AlCo [Pm-3m, #221], randomly placed Co vacancies, 11.8 per 100 lattice sites, or 24% of the Co sites, atoms at rest, averaged over directions | r2SCAN + Kubo-Greenwood on PBEsol geometries (remark: not checked against measurements) | electrical resistivity in the T → 0 limit 110 micro-ohm cm | residual electrical resistivity normalized by defect concentration 9.3 μΩ cm per % of sites
Rh$_2$Si [Pnma, #62], randomly placed Si atoms on Rh sites, 6.2 per 100 lattice sites, or 9% of the Rh sites, atoms at rest, averaged over directions | PBEsol + Kubo-Greenwood (remark: not checked against measurements; the perfect host distorts too) | electrical resistivity in the T → 0 limit 164 micro-ohm cm | residual electrical resistivity normalized by defect concentration 26 μΩ cm per % of sites
NiSi$_2$ [Fm-3m, #225], randomly placed P atoms on Si sites, 2.9 per 100 lattice sites, or 4% of the Si sites, atoms at rest, averaged over directions | r2SCAN + Kubo-Greenwood on PBEsol geometries (remark: not checked against measurements; the extrapolation to zero broadening is over 20% unsure) | electrical resistivity in the T → 0 limit 19.3 micro-ohm cm | residual electrical resistivity normalized by defect concentration 6.7 μΩ cm per % of sites
RuAl [Pm-3m], randomly placed Cu atoms on Ru sites, 2.8 per 100 lattice sites, or 6% of the Ru sites, atoms at rest, averaged over directions | r2SCAN + Kubo-Greenwood on PBEsol geometries (remark: not checked against measurements) | electrical resistivity in the T → 0 limit 11.7 micro-ohm cm | residual electrical resistivity normalized by defect concentration 4.1 μΩ cm per % of sites
Al$_3$Zr [I4/mmm, #139], antisite disorder, D023 structure, long-range order parameter 0.49, where 1 is ordered and 0 random, atoms at rest, averaged over directions | PBEsol + Kubo-Greenwood (remark: not checked against measurements; a cell changed shape, which a film might not allow) | electrical resistivity in the T → 0 limit 129 micro-ohm cm
Ta$_{36}$Al$_{54}$N$_{10}$ (amorphous), melt-quenched, atoms at rest | r2SCAN + Kubo-Greenwood on PBEsol geometries (remark: this method missed its lab check on glasses; a learned potential made the glass) | residual (temperature-independent) part of the resistivity 201 micro-ohm cm
NW$_2$ [I4$_1$/amd, #141], randomly placed Al atoms on W sites, 3.1 per 100 lattice sites, or 5% of the W sites, atoms at rest, averaged over directions | r2SCAN + Kubo-Greenwood on PBEsol geometries (remark: not checked against measurements) | electrical resistivity in the T → 0 limit 59.4 micro-ohm cm | residual electrical resistivity normalized by defect concentration 19 μΩ cm per % of sites
Rh [Fm-3m, #225], randomly placed interstitial H atoms, 12.0 per 100 lattice sites, atoms at rest, averaged over directions | PBEsol + Kubo-Greenwood (remark: not checked against measurements; the extrapolation to zero broadening is over 20% unsure; may be somewhat high, as the method gives the perfect crystal a resistivity too) | electrical resistivity in the T → 0 limit 2.2 micro-ohm cm | residual electrical resistivity normalized by defect concentration 0.18 μΩ cm per % of sites
PtSi [Pnma, #62], randomly placed Si atoms on Pt sites, 12.0 per 100 lattice sites, or 24% of the Pt sites, atoms at rest, averaged over directions | r2SCAN + Kubo-Greenwood on PBEsol geometries (remark: not checked against measurements; the perfect host distorts too; part may come from the host's own distortion; the lattice partly rebuilt itself on relaxing; a cell changed shape, which a film might not allow; not fully relaxed) | electrical resistivity in the T → 0 limit 217 micro-ohm cm | residual electrical resistivity normalized by defect concentration 18 μΩ cm per % of sites
Si$_2$Ti [Cmcm, #63], randomly placed Si atoms on Ti sites, 6.1 per 100 lattice sites, or 18% of the Ti sites, atoms at rest, averaged over directions | LDA + Kubo-Greenwood on PBEsol geometries (remark: not checked against measurements; many defects may have changed form on relaxing) | electrical resistivity in the T → 0 limit 143 micro-ohm cm | residual electrical resistivity normalized by defect concentration 24 μΩ cm per % of sites
CTa [Fm-3m, #225], randomly placed Al atoms on Ta sites, 12.0 per 100 lattice sites, or 24% of the Ta sites, atoms at rest, averaged over directions | LDA + Kubo-Greenwood on PBEsol geometries (remark: not checked against measurements) | electrical resistivity in the T → 0 limit 49.4 micro-ohm cm | residual electrical resistivity normalized by defect concentration 4.1 μΩ cm per % of sites
HfN [Fm-3m, #225], randomly placed Ti atoms on Hf sites, 2.9 per 100 lattice sites, or 6% of the Hf sites, atoms at rest, averaged over directions | LDA + Kubo-Greenwood on PBEsol geometries (remark: not checked against measurements; the extrapolation to zero broadening is over 20% unsure) | electrical resistivity in the T → 0 limit 2.9 micro-ohm cm | residual electrical resistivity normalized by defect concentration 1.0 μΩ cm per % of sites